[DFT-PBE] Fe4N (P-43m): cell parameter a = 3.839 Å, theoretical density = 6.967 g cm⁻³, average nearest-neighbor distance = 1.777 Å; vs experimental value: a = 3.795 Å (cubic); Fe4N (roaldite, γ', Pm-3m): density = 7.21 g/cm³
[DFT-PBEsol] ordered Zr0.5Ti0.5As (P-6m2), P-6m2 order with 27% unlike pairs: average volume per atom = 18 Å³ per atom